First-principles data

Formula & Space group & System & Theory & Paramagnet's gap by DMFT [eV] & Paramagnet's largest lasting local moment along one axis by DMFT [μB] & Largest instantaneous local moment along one axis by DMFT [μB] \\
\hline
MgScTi3V3N8 & Cm & double counting: fixed, bands: r2scan, kelvin: 600 & r²SCAN+DMFT at 600 K with a fixed double counting, paramagnetic & 0.0 & 0.93 & 1.95 \\